Calculated properties

DFT (r2SCAN) predicts that Al3Ni5 (Cmmm, No. 65) has a V/N of 11 A^3/atom. DFT (r2SCAN) predicts that a neutral O interstitial in Ca3MnNiO6 (R-3c) (44-atom cell) (remark: not the ground state) has a displacement d_max of the most displaced host atom of 1.045 Å. MACE-MPA-0 (machine-learned potential) gives AuRhGeSe4 (Imma) a V/N of 22 A^3/atom. MS1 predicts that double perovskite Ba2DyO6Sb has a largest atomic spin magnetic moment of 4.743 Bohr magnetons. DFT (r2SCAN) predicts that Ge3Y2Zn6 (P-62m, No. 189) has a lattice parameter along the a axis of 7.526 Å, a unit-cell parameter c of 3.990 Å, a mass density of 6.684 g cm⁻³, an average distance from each atom to its closest neighbor of 2.578 Å and a minimum interatomic distance of 2.463 Å. DFT (r2SCAN) gives a neutral vacant Na site (site 1 of 2) in Cl6KNa2Y (R3, No. 146) (supercell of 30 atoms) a total magnetic moment per cell of 1 Bohr magnetons and a largest atomic spin magnetic moment of 0.220 Bohr magnetons. HSE06+D3(BJ) predicts that HfTe6VZr (Cm, No. 8) has a net magnetization of 0.2 Bohr magnetons per atom. r2SCAN+rVV10 predicts that Ag2BaF8Ti (P2/m, No. 10) has a calculated widest band gap in the vicinity of the Fermi level of 2.069 eV and a calculated energy gap between occupied and unoccupied states of 2.069 eV.